1. monoclinic Ca2CN2I2 [C2/m]: PBE0 computed band gap 5.80 eV
2. epsilon-indium monoselenide: LDA volume 27.7 Å³/atom
3. MgF2 [Pa-3]: rSCAN (remark: doubtful: it includes the strain energy of another functional's geometry) energy relative to the rutile structure 53.16 meV/atom
4. tetragonal ScZrZn [P4/nmm]: optB86b-vdW computed band gap 0.00 eV
5. monoclinic Al4N3Sb [Pm]: HSE06 volume 15.2 Å³/atom
6. tetragonal ZrTiAg2Si4 [P4mm]: PET-OMAD-S (machine-learned potential) elastic constant C44 80.12 GPa, Poisson's ratio (Hill average) 0.274, longitudinal speed of sound in a polycrystal 5.932 km/s, transverse speed of sound in a polycrystal 3.309 km/s, elastic Debye temperature 438.4 K
7. tetragonal VPd5Zn [P4/mmm]: PBEsol volume 14.8 Å³/atom
8. cubic Co3Si [Pm-3m], (111) in-plane biaxial strain of +1.5%: PBEsol net magnetic moment 0.31 μB/atom